First-principles data

crystal	space group	system	theory	remark	result
ZrMoSi	Pnma	(001) surface, 16.3 Å film	DFT (r2SCAN)	-	work function φ 4.1 eV
Ag₂SbS₃	Imm2, orthorhombic	-	PET-MAD-S 1.6 (machine-learned potential)	without LO-TO splitting	highest-frequency Γ mode without LO–TO splitting 350 cm-1